DFT results

With r2SCAN + spin-orbit coupling, we obtain for ZrGeTe3Se (Cmc21) a valence-band spin splitting of 18 meV, a valence-band spin-splitting strength αv of 0.42 eV Å, a spin-splitting energy ΔE (CB) of 0.00 meV and a conduction-band spin-splitting coefficient α of 0.07 eV Å.
With r2SCAN + spin-orbit coupling, we obtain for Ac2HfO6Sr (R3) a valence-band spin splitting of 70 meV, a spin-splitting energy ΔE (CB) of 5 meV and a conduction-band spin-splitting coefficient α of 0.23 eV Å.
With r2SCAN + spin-orbit coupling, we obtain for RbLiSO4 (P21/c) a valence-band spin splitting of 0.00 meV, a valence-band spin-splitting strength αv of 0.00 eV Å, a spin-splitting energy ΔE (CB) of 0.00 meV and a conduction-band spin-splitting coefficient α of 0.00 eV Å.
Calculations on Rb2HgGeO4 (I-4) with r2SCAN + spin-orbit coupling yield a valence-band spin splitting of 40 meV and a spin-splitting energy ΔE (CB) of 0.00 meV.
With r2SCAN + spin-orbit coupling, we obtain for CaK2S4Sn (I-42m) a valence-band spin splitting of 0.00 meV, a valence-band spin-splitting strength αv of 0.05 eV Å and a spin-splitting energy ΔE (CB) of 0.00 meV.
Calculations on silicon(IV) oxide (Ama2) with r2SCAN + spin-orbit coupling yield a valence-band spin splitting of 0.00 meV and a spin-splitting energy ΔE (CB) of 0.00 meV.
Calculations on Rb2Si2S5 (C2/c) with r2SCAN + spin-orbit coupling yield a valence-band spin splitting of 0.00 meV, a valence-band spin-splitting strength αv of 0.00 eV Å, a spin-splitting energy ΔE (CB) of 0.00 meV and a conduction-band spin-splitting coefficient α of 0.00 eV Å.
Calculations on F8KRe (P4/nmm) with r2SCAN + spin-orbit coupling yield a valence-band spin splitting of 0.00 meV, a valence-band spin-splitting strength αv of 0.00 eV Å, a spin-splitting energy ΔE (CB) of 0.00 meV and a conduction-band spin-splitting coefficient α of 0.00 eV Å.
Calculations on Ba3ZnTa2O9 (P-3m1) with r2SCAN + spin-orbit coupling yield a valence-band spin splitting of 0.00 meV, a valence-band spin-splitting strength αv of 0.00 eV Å, a CB split-off energy of 0.33 eV, a spin-splitting energy ΔE (CB) of 0.00 meV and a conduction-band spin-splitting coefficient α of 0.00 eV Å.
Calculations on F6K3Rb2Tl (C2/m) with r2SCAN + spin-orbit coupling yield a valence-band spin splitting of 0.00 meV, a valence-band spin-splitting strength αv of 0.00 eV Å, a spin-splitting energy ΔE (CB) of 0.00 meV and a conduction-band spin-splitting coefficient α of 0.00 eV Å.
With r2SCAN + spin-orbit coupling, we obtain for La4O4Se3 (Amm2) a valence-band spin splitting of 4 meV, a spin-splitting energy ΔE (CB) of 0.00 meV and a conduction-band spin-splitting coefficient α of 0.13 eV Å.
With r2SCAN + spin-orbit coupling, we obtain for CaO6Y2Zr (R3) a valence-band spin splitting of 6 meV and a spin-splitting energy ΔE (CB) of 0.00 meV.
Calculations on FO10Rb2ScSi4 (I4/m) with r2SCAN + spin-orbit coupling yield a valence-band spin splitting of 0.00 meV, a valence-band spin-splitting strength αv of 0.00 eV Å, a spin-splitting energy ΔE (CB) of 0.00 meV and a conduction-band spin-splitting coefficient α of 0.00 eV Å.
Calculations on GeN4SiZn2 (I-42m) with r2SCAN + spin-orbit coupling yield a valence-band spin splitting of 0.00 meV and a spin-splitting energy ΔE (CB) of 0.00 meV.
With r2SCAN + spin-orbit coupling, we obtain for AgBr6Na2Tl (R3) a valence-band spin splitting of 20 meV, a valence-band spin-splitting strength αv of 0.29 eV Å, a spin-splitting energy ΔE (CB) of 0.00 meV and a conduction-band spin-splitting coefficient α of 0.09 eV Å.
Calculations on IO4PPb2 (P2_1/c) with r2SCAN + spin-orbit coupling yield a valence-band spin splitting of 0.00 meV, a valence-band spin-splitting strength αv of 0.00 eV Å, a spin-splitting energy ΔE (CB) of 0.00 meV and a conduction-band spin-splitting coefficient α of 0.00 eV Å.